DFT results

Compound; Space group; Case; Theory; Result
hexagonal BNi4Pr; P6/mmm; -; r2SCAN; "elongation of the equilibrium shape 1; flatness of the equilibrium shape 1.06; share of the equilibrium shape on its main form of face 34 %; mean surface energy of the equilibrium shape 1.88 J/m²; formation energy of a 5 nm particle -0.185 eV per atom; sphericity of the equilibrium shape 0.97"
trigonal Se9Sn4; P-3m1; -; r2SCAN+rVV10; formation energy -0.3 eV/atom
PbPtI6; C2/c; interstitial H; r2SCAN+rVV10, against HSE06's band edges; "defect's donor level, below the conduction-band bottom 0.75 eV; defect's acceptor level, above the valence-band top 0.79 eV; defect's deepest level, from the nearer band edge 0.75 eV"
hexagonal NbS3Se3Sn3Ta2; P63; -; r2SCAN+rVV10; net magnetic moment 0.0 μB/atom
Cs2Sc3MgIr8Al2Ge2; I4/mmm; -; r2SCAN+rVV10; volume 19 Å³/atom
cubic CaO12Ti4Zn3; Im-3; neutral O vacancy, O-rich regime; r2SCAN; formation energy 5.5 eV
Ag15InGaP15N32; I-4; -; r2SCANh; density 6.34 g/cm³
monoclinic N6NbSr3Zr2; C2/m; -; r2SCAN+rVV10; formation energy -1.5 eV/atom
trigonal Cs17CuPr18S36; P3m1; -; HSEsol; formation energy -2.0 eV/atom
orthorhombic NiO24Ti11; Pmma; -; r2SCAN; calculated band gap 0.8 eV
tetragonal FeLi2O2; P42/nmc; -; r2SCAN+U; "shear modulus 39 GPa; Young's modulus 102 GPa"
Rb2GdScO4; P2/m; -; an estimate of Ce³⁺'s light (r2SCAN+U ΔSCF and a learned potential's force constants); "estimated Stokes shift of Ce³⁺ 0.31 eV; estimated width of each of Ce³⁺'s two emission bands at 300 K 246 meV"
CoCu2In3; Cmmm; -; r2SCAN; "density 8.21 g/cm³; energy above competing phases 40 meV/atom; cohesive energy 3.31 eV/atom; states at Fermi level 0.38 per eV per atom"
NaPb12WS14; R-3; -; r2SCAN+rVV10; volume 25 Å³/atom
rhombohedral As2CaPbZn; R3m; -; rev-vdW-DF2; net magnetic moment 0.0 μB/atom
(10-11) trigonal B2Pd5 surface; P-3m1; -; r2SCAN; surface energy 1.4 J/m2
RaNiO3; P63/mmc; -; r2SCAN+U; "density 7.90 g/cm³; energy above competing phases -83 meV/atom"
trigonal Ca3CdO4; P-3m1; -; r2SCAN+rVV10; formation energy -2.8 eV/atom
orthorhombic LaO4SiTeY; Pbcm; -; HSE06; calculated least direct gap 3.15 eV
monoclinic Mg3O16Pt4Zn5; Cm; -; HSE06; "calculated least direct gap 2.84 eV; calculated band gap with spin-orbit coupling 2.77 eV; density 7.70 g/cm³; energy above competing phases 22 meV/atom"
(100) orthorhombic La3O7Rh2 surface; Cmc21; -; r2SCAN; work function 1.7 eV
(12-1) monoclinic Cs2HfO12TeW2 surface; C2/m; -; r2SCAN; surface energy 0.9 J/m2
monoclinic Cd2Li2S6SiZn; Cm; -; a learned potential, on a structure that the potential relaxed and DFT didn't; "volume by a learned potential, on a structure that it relaxed and DFT didn't 21.23 Å³ per atom; formation energy by a learned potential, on a structure that it relaxed and DFT didn't -1.049 eV per atom; energy above rivals by a learned potential, on a structure that it relaxed and DFT didn't 33 meV per atom"
Zn2SCl2; I-4m2; -; r2SCAN; volume 23 Å³/atom
triclinic GdIn7Se19Te; P1; -; r2SCAN+rVV10; "density 5.32 g/cm³; energy above competing phases 74 meV/atom; cohesive energy 3.28 eV/atom"
(103) orthorhombic Bi3Rh surface; Pnma; -; r2SCAN+rVV10; surface energy 0.5 J/m2
PdSn; P63/mmc; -; r2SCAN; net magnetic moment 0.0 μB/atom
Zn4PSeSCl; Pc; -; HSE06; volume 22 Å³/atom
Al3GeP2; I-4m2; -; PBEsol; net magnetic moment 0.0 μB/atom
Cu2Te3; Pmma; -; r2SCAN; formation energy 0.0 eV/atom
(100) monoclinic O5SnZr2 surface; P21/c; -; r2SCAN; ionization energy 6.0 eV
CaLaCo2Al4; P21/m; -; PBEsol; formation energy -0.4 eV/atom